Calculated properties

Q: What does r²SCAN give for the (11-1) surface of CrTiO5 [Cc] (no spin) (remark: may be polar)?
A: The surface energy is 0.47 J/m^2.

Task: estimate the r²SCAN result for Fe2AlC [P63/mmc].
Answer: magnetization M 0.00 μB/atom

Q: What does RPBE give for the (001) surface of stannite Cu2HgSiTe4 [I-42m]?
A: The E_ads of CO (RPBE) is -0.46 eV.

Task: estimate the G₀W₀@r2SCAN (with r2SCAN's spin-orbit coupling added) result for Ag1 In1 Te2 [I-42d].
Answer: calculated minimum direct band gap (G0W0+SOC) 0.78 eV and calculated direct QP gap minus fundamental QP gap (G_0W_0, SOC included) 0.00 eV

Q: What does r²SCAN give for Tl4Cu3CdF12 [Im-3]?
A: The crystallographic density D_x is 7.55 g/cm^3, the formation energy ΔE_cp relative to the most competing phases is 2 meV/atom and the E_coh per atom is 3.58 eV/atom.

Task: estimate the r2SCANh result for Bi4GaGe4O14(AsO4) [P1].
Answer: calculated fundamental gap including spin–orbit effects 3.13 eV, crystallographic density D_x 6.18 g/cm^3 and formation energy ΔE_cp relative to the most competing phases 49 meV/atom

Q: What does r2SCAN+U give for Ce5Cu2Th2O16 [Fddd] (remark: the magnetic order is undecided)?
A: The maximum magnetic moment on an individual atom is 0.61 Bohr magnetons, the magnetization is 0.00 T and the energy gain of the FM state over the most stable alternative spin configuration is 0.0 meV per magnetic atom.

Task: estimate the r²SCAN result for the (010) surface of InSn2I5 [Cmcm].
Answer: surface energy 0.08 J/m^2

Q: What does r²SCAN give for Au2 Mg1 Mn3 Te12 [Pm] (remark: the magnetic order is undecided)?
A: The maximum magnetic moment on an individual atom is 4.27 Bohr magnetons, the magnetization is 0.29 T, the modulus of the electron spin polarization P(E_F) is 84 % and the energy gain of the FM state over the most stable alternative spin configuration is 1 meV per magnetic atom.

Task: estimate the optB86b-vdW result for S1 Se1 Si1 [P2₁/c].
Answer: magnetization M 0.00 μB/atom

Task: estimate the r²SCAN result for Pt6 Sn1 Te1 [I4mm].
Answer: V/N 17.6 Å³/atom

Task: estimate the r²SCAN result for As3 O9 Sb1 [P2₁/c].
Answer: self-trapped hole (STH) binding energy 0.99 eV and self-trapped hole level depth 2.01 eV

Task: estimate the G0W0 with spin-orbit coupling result for ZnInGaON2 [Cc].
Answer: calculated energy band gap 2.03 eV

Experiment gives Nb4AlC3 (P63/mmc) a density of 7.09 g/cm³ (413 MAX phase, theoretical density from lattice parameters).
Task: estimate the r²SCAN result for Nb4AlC3 [P63/mmc].
Answer: crystallographic density D_x 6.95 g/cm^3, formation energy ΔE_cp relative to the most competing phases 12 meV/atom, E_coh per atom 7.17 eV/atom and D(E_F) 0.28 per eV per atom

Q: What does r2SCAN with the RPA's correction give for a neutral oxygen vacancy (V_O) in Ba2 Hf1 O6 Zr1 [Fm-3m]?
A: The RPA-corrected oxygen vacancy formation energy is 7.21 eV.

Q: What does r2SCAN+rVV10 give for Ba1 Hg1 Se1 [P4/nmm]?
A: The magnetization M is 0.00 μB/atom.